DFT results

Crystal & Space group & Functional & Remark & Result \\
\hline
BaBeAsH & P3m1 & HSE & - & elastic modulus C44 49.09 GPa; Poisson's ratio from the Hill-averaged bulk and shear moduli 0.194; polycrystalline P-wave velocity 4.796 km s⁻¹; transverse wave speed cT in a polycrystalline solid 2.955 km s⁻¹; θD from elastic constants 368.7 K \\
LiGeBiTe3 & P3m1 & PET-OMat-S (machine-learned potential) & - & elastic modulus C44 14.89 GPa; Poisson's ratio from the Hill-averaged bulk and shear moduli 0.266; polycrystalline P-wave velocity 2.862 km s⁻¹; transverse wave speed cT in a polycrystalline solid 1.615 km s⁻¹; θD from elastic constants 173.4 K \\
MnPt4Ni5 & P4/m & SevenNet-l3i5 (machine-learned potential) & - & elastic modulus C44 97.61 GPa; Poisson's ratio from the Hill-averaged bulk and shear moduli 0.313; polycrystalline P-wave velocity 4.097 km s⁻¹; transverse wave speed cT in a polycrystalline solid 2.138 km s⁻¹; θD from elastic constants 301.9 K \\
Hf2RuPdBi2 & I-42d & GGA-PBEsol & - & elastic modulus C44 50.01 GPa; Poisson's ratio from the Hill-averaged bulk and shear moduli 0.331; polycrystalline P-wave velocity 3.973 km s⁻¹; transverse wave speed cT in a polycrystalline solid 1.995 km s⁻¹; θD from elastic constants 239.2 K \\
Mn3Fe4 & I4mm & MEAM (force field) & - & elastic modulus C44 65.13 GPa; Poisson's ratio from the Hill-averaged bulk and shear moduli 0.376; polycrystalline P-wave velocity 5.262 km s⁻¹; transverse wave speed cT in a polycrystalline solid 2.343 km s⁻¹; θD from elastic constants 343.2 K \\
FePt2Au & R-3m & PET-OMat-S (machine-learned potential) & - & elastic modulus C44 30.28 GPa; Poisson's ratio from the Hill-averaged bulk and shear moduli 0.373; polycrystalline P-wave velocity 3.737 km s⁻¹; transverse wave speed cT in a polycrystalline solid 1.679 km s⁻¹; θD from elastic constants 226.4 K \\
FrScSe2 & P63/mmc & PET-MAD-S 1.6 (machine-learned potential) & - & elastic modulus C44 17.96 GPa; Poisson's ratio from the Hill-averaged bulk and shear moduli 0.260; polycrystalline P-wave velocity 3.460 km s⁻¹; transverse wave speed cT in a polycrystalline solid 1.970 km s⁻¹; θD from elastic constants 208.9 K \\
MgLaSn & P4/nmm & MACE-MPA-0 (machine-learned potential) & - & elastic modulus C44 14.38 GPa; Poisson's ratio from the Hill-averaged bulk and shear moduli 0.315; polycrystalline P-wave velocity 3.821 km s⁻¹; transverse wave speed cT in a polycrystalline solid 1.987 km s⁻¹; θD from elastic constants 217.0 K \\
BeCu2Br4 & I-42m & PET-MAD-S 1.6 (machine-learned potential) & - & elastic modulus C44 19.24 GPa; Poisson's ratio from the Hill-averaged bulk and shear moduli 0.318; polycrystalline P-wave velocity 3.106 km s⁻¹; transverse wave speed cT in a polycrystalline solid 1.604 km s⁻¹; θD from elastic constants 185.8 K \\
Mg4Pt2GaSi & P-6m2 & MACE-MPA-0 (machine-learned potential) & - & elastic modulus C44 48.29 GPa; Poisson's ratio from the Hill-averaged bulk and shear moduli 0.271; polycrystalline P-wave velocity 4.851 km s⁻¹; transverse wave speed cT in a polycrystalline solid 2.720 km s⁻¹; θD from elastic constants 347.9 K \\
V4Mo4Cr & I4/mmm & MACE-MPA-0 (machine-learned potential) & - & elastic modulus C44 74.58 GPa; Poisson's ratio from the Hill-averaged bulk and shear moduli 0.343; polycrystalline P-wave velocity 7.041 km s⁻¹; transverse wave speed cT in a polycrystalline solid 3.438 km s⁻¹; θD from elastic constants 472.5 K \\
Zn2OSe & I-42d & SevenNet-l3i5 (machine-learned potential) & - & elastic modulus C44 43.49 GPa; Poisson's ratio from the Hill-averaged bulk and shear moduli 0.356; polycrystalline P-wave velocity 4.734 km s⁻¹; transverse wave speed cT in a polycrystalline solid 2.240 km s⁻¹; θD from elastic constants 290.0 K \\
MnFe4Co & P3m1 & MEAM (force field) & - & elastic modulus C44 42.06 GPa; Poisson's ratio from the Hill-averaged bulk and shear moduli 0.370; polycrystalline P-wave velocity 5.527 km s⁻¹; transverse wave speed cT in a polycrystalline solid 2.508 km s⁻¹; θD from elastic constants 370.4 K \\
NbW3 & Fm-3m & GGA-PBEsol & - & elastic modulus C44 115.8 GPa; Poisson's ratio from the Hill-averaged bulk and shear moduli 0.304; polycrystalline P-wave velocity 5.259 km s⁻¹; transverse wave speed cT in a polycrystalline solid 2.793 km s⁻¹; θD from elastic constants 368.4 K \\
ordered Mg0.25Cd0.5Hg0.25Se & I-42m & r²SCAN & - & elastic modulus C44 22.81 GPa; Poisson's ratio from the Hill-averaged bulk and shear moduli 0.362; polycrystalline P-wave velocity 3.572 km s⁻¹; transverse wave speed cT in a polycrystalline solid 1.661 km s⁻¹; θD from elastic constants 182.6 K \\
In3Al2AsSb4 & I-4m2 & GGA-PBEsol & - & elastic modulus C44 30.49 GPa; Poisson's ratio from the Hill-averaged bulk and shear moduli 0.290; HV (empirical estimate) 3.596 GPa; polycrystalline P-wave velocity 3.951 km s⁻¹; transverse wave speed cT in a polycrystalline solid 2.147 km s⁻¹; θD from elastic constants 227.3 K \\
MgY2CoC & P4/mmm & PET-OMat-S (machine-learned potential) & - & elastic modulus C44 47.54 GPa; Poisson's ratio from the Hill-averaged bulk and shear moduli 0.280 \\
Sr2ZrPbO6 & R3 & GGA-PBEsol & - & elastic modulus C44 54.18 GPa; highest Γ-point phonon frequency of the simulation cell 712.0 1/cm; Poisson's ratio from the Hill-averaged bulk and shear moduli 0.307; polycrystalline P-wave velocity 5.614 km s⁻¹; transverse wave speed cT in a polycrystalline solid 2.965 km s⁻¹; θD from elastic constants 407.3 K \\
Sr2YS3 & P-3m1 & SevenNet-0 (machine-learned potential) & - & elastic modulus C44 39.39 GPa; Poisson's ratio from the Hill-averaged bulk and shear moduli 0.265; polycrystalline P-wave velocity 4.859 km s⁻¹; transverse wave speed cT in a polycrystalline solid 2.747 km s⁻¹; θD from elastic constants 310.0 K \\
MgYPt4Al2 & R-3m & PET-OMat-S (machine-learned potential) & - & elastic modulus C44 49.62 GPa; Poisson's ratio from the Hill-averaged bulk and shear moduli 0.335; polycrystalline P-wave velocity 4.038 km s⁻¹; transverse wave speed cT in a polycrystalline solid 2.012 km s⁻¹; θD from elastic constants 260.2 K \\
FeCuO3 & R-3 & GGA-PBEsol & not the ground state & elastic modulus C44 20.29 GPa; highest spin magnetic moment among all atomic sites 1.806 μ_B; Poisson's ratio from the Hill-averaged bulk and shear moduli 0.402; polycrystalline P-wave velocity 6.344 km s⁻¹; transverse wave speed cT in a polycrystalline solid 2.571 km s⁻¹; θD from elastic constants 413.6 K \\
Sr2CaO3 & P-3m1 & SevenNet-l3i5+D3(BJ) (machine-learned potential) & - & elastic modulus C44 66.25 GPa; Poisson's ratio from the Hill-averaged bulk and shear moduli 0.230; polycrystalline P-wave velocity 6.124 km s⁻¹; transverse wave speed cT in a polycrystalline solid 3.627 km s⁻¹; θD from elastic constants 474.7 K \\
Ni2CuAl2 & P3m1 & EAM (force field) & - & elastic modulus C44 21.53 GPa; Poisson's ratio from the Hill-averaged bulk and shear moduli 0.413; polycrystalline P-wave velocity 4.883 km s⁻¹; transverse wave speed cT in a polycrystalline solid 1.883 km s⁻¹; θD from elastic constants 258.1 K \\
Sc4PtNi2Au & R-3m & SevenNet-0 (machine-learned potential) & - & elastic modulus C44 11.49 GPa; Poisson's ratio from the Hill-averaged bulk and shear moduli 0.445; polycrystalline P-wave velocity 4.049 km s⁻¹; transverse wave speed cT in a polycrystalline solid 1.278 km s⁻¹; θD from elastic constants 166.8 K \\